First-principles data

| formula | space group | theory | computed band gap [eV] |
|---|---|---|---|
| AgBa2O4 (silver barium oxide) | I4/mmm, tetragonal | r2SCAN | 0.00 |
| Li4BeN2 (lithium beryllium nitride) | R-3m, rhombohedral | HSE06 | 3.05 |